Calculated properties

formula; space group; case; theory; remark; volume [Å3/atom]
tetragonal yttrium manganese iridium arsenide Y₂MnIr₄As₃; #115; -; GGA-PBEsol; not the ground state; 17
cubic IrRh₃ intermetallic; #221; -; r²SCAN; -; 14
hexagonal Ti₄AlCN₂; #187; -; mBEEF; -; 11
tetragonal AgPtCuAl₅ intermetallic; #99; +1.5% strain applied along the [001] axis; GGA-PBEsol; -; 15
monoclinic ordered Si₁.₅Ge₀.₅C₃; #8; +1.2% strain applied along the [100] axis; SevenNet-0 (machine-learned potential); -; 10
hexagonal Ni₃In₂Bi intermetallic; #187; -; MACE-MPA-0 (machine-learned potential); -; 18
tetragonal lead cadmium tin sulfide Pb₂Cd₂SnS₅; #107; under biaxial strain of +0.5% in the (110) plane; HSE; -; 24
rhombohedral Ti₃NbC₂N₂; #160; -4.5% strain applied along the [112̄0] axis; HSE; -; 10